DFT results

formula, symmetry, system, theory, remark, result
lead zirconate titanate 50/50 (Pb₂ZrTiO₆), Pmm2, -, PBEsol, -, heat of formation -2.47 eV atom⁻¹
niobium monophosphide (NbP), I4₁md, -3% biaxial strain in the (110) plane, PBEsol, -, mean atomic volume 14.8 A^3/atom
MoSeTe, R3m, +1.2% biaxial strain in the (0001) plane, r2SCAN, -, calculated band-gap energy 0.62 eV
Lu₂AgGe₂, P4/mbm, -, PET-OMat-S (machine-learned potential), -, heat of formation -0.66 eV atom⁻¹
InAu₄As, F-43m, -, PBEsol, -, a-axis lattice constant 7.761 angstrom; calculated density 13.89 g/cm³; mean nearest-neighbour distance 2.901 angstrom
AlBN₂, Pmn2₁, -, PBE0@PBE, -, calculated band-gap energy 6.24 eV
Ni₄Co₂FeMn, Pmm2, -, PBEsol, -, longest Ni bond length in the first coordination shell 2.487 angstrom
In2PAs, P-4m2, +2% biaxial strain in the (110) plane, PBE, -, E(ε) − E(0) 4.796 meV/atom; ⟨σ∥⟩ (tension positive) 1.393 GPa
InGa4YN6, Cm, -, revPBE, doubtful, directionally averaged hole effective mass (harmonic mean) 0.503 m₀
CoFeMn, I4mm, +2% uniaxial strain along [100], MEAM (force field), -, "E(ε) − E(0) 0.506 meV/atom; uniaxial stress (+ tensile, − compressive) 0.635 GPa"
Re₂O₄Cl₅, P1, "+1.5% biaxial strain in the (001) plane, other dimensions held", r2SCAN+rVV10, doubtful, effective mass of electrons 4.56 m₀
GeSiO4, Imm2, -, rigid-ion Morse (force field), -, mean atomic volume 19.6 A^3/atom
Nb₂Cr₂Zn₂O₉, P1, -, PBE+U, -, heat of formation -2.38 eV atom⁻¹
LaYO3, P3m1, -1.2% uniaxial strain along [1-100], PBE, -, lowest zone-centre optic mode frequency (negative when imaginary) 112.0 cm^-1; average high-frequency dielectric constant 4.605; static refractive index n(0) averaged over directions 2.146
ZnMg₅O₆, C2/m, "+2% biaxial strain in the (001) plane, other dimensions held", PBE, -, effective mass of electrons 0.30 m₀
Be₂SbTaAs₄, Pmm2, -, MACE-MPA-0 (machine-learned potential), -, bulk modulus 79 GPa